SevenNet-l3i5 (machine-learned potential) run on Ca6Tl2O in Fm-3m, no. 225 finished: atomic volume = 28.3 Å³ per atom
HSE06 run on SrAl2ZrO6 in R32, no. 155 finished: mass density = 5.371 g/cm3, mean nearest-neighbour distance = 1.954 Å, lattice constant a = 5.252 Å, cell length c = 12.77 Å, average of the 12 shortest interatomic distances from the Sr site = 2.650 Å
MACE-MPA-0 (machine-learned potential) run on Fe5Pt4Co in Pmmm, no. 47 finished: bulk elastic modulus = 198 GPa
r²SCAN run on Mg2ZrTiO6 in R3, no. 146, ε_biax = +2.4% in the (11-20) plane finished: computed energy gap = 3.78 eV
r²SCAN run on K2ScInO4 in P-6m2, no. 187, ε_biax = +1% in the (0001) plane (remark: doubtful) finished: harmonic mean of the directional hole effective masses = 1.317 mₑ
HSE06+D3 run on Sb4TeSe3Cl4 in P3m1, -2.4% biaxial strain in the (0001) plane finished: conduction-band effective mass = 0.24 mₑ
PBEsol run on YAu in Cmcm finished: electronic density of states near the Fermi level (within about 0.2 eV) = 0.699 states/eV per atom, ⟨vF⟩ = 3.797 10⁵ m/s
PBEsol run on Nb7Ru in Im-3m, no. 229, ε_[001] = +1.5%, uniaxial finished: atomic volume = 16.9 Å³ per atom
r²SCAN run on WMo8 in I4/mmm finished: computed energy gap = 0.00 eV
PBEsol run on Ta2W4Mo in R-3m, no. 166 finished: computed energy gap = 0.00 eV
HSE06 run on MgMnMo2O8 in P2, no. 3 finished: largest local spin magnetic moment μ_spin = 4.540 Bohr magnetons
HSE06 run on Co2Ti3Ge4 in C2/m, no. 12 finished: E_form = -0.36 eV/atom
v2-sregTM run on SrZn3Ga in I4mm, no. 107, ε_biax = +1.5% in the (110) plane finished: electronic density of states near the Fermi level (within about 0.2 eV) = 0.454 states/eV per atom
MACE-MPA-0 (machine-learned potential) run on CrFeRhGe in F-43m (remark: doubtful: the cell is unstable against strain in DFT) finished: polycrystalline shear modulus in the Voigt-Reuss-Hill approximation = 26.36 GPa, E_Hill = 75.18 GPa, elastic constant C11 = 172.1 GPa, elastic constant C12 = 167.9 GPa, elastic constant C44 = 77.98 GPa, ν (Hill average) = 0.426
r²SCAN run on LuPd4 in I4/m, no. 87 finished: mass density = 12.14 g/cm3, mean nearest-neighbour distance = 2.776 Å, lattice constant a = 6.344 Å, cell length c = 4.082 Å, average of the 12 shortest interatomic distances from the Pd site = 2.851 Å
PET-OMat-S (machine-learned potential) run on ScTiPd6 in P4/mmm, no. 123, ε_biax = -2% in the (001) plane finished: energy relative to the unstrained structure = 8.920 meV atom⁻¹, half-trace of the in-plane stress tensor (compression negative) = -4.844 GPa